DFT results

We ran r2SCAN on the Ba-Zn-Ga compound BaZnGa3 [I-4m2] and found that its intensity reflection coefficient at 450 nm is 58 %, its intensity reflection coefficient at 550 nm is 58 %, its intensity reflection coefficient at 633 nm is 54 % and its intensity reflection coefficient at 650 nm is 53 %.
We ran r2SCAN on La2NF [R-3m] and found that its intensity reflection coefficient at 450 nm is 15 %, its intensity reflection coefficient at 550 nm is 63 %, its intensity reflection coefficient at 633 nm is 68 % and its intensity reflection coefficient at 650 nm is 69 %.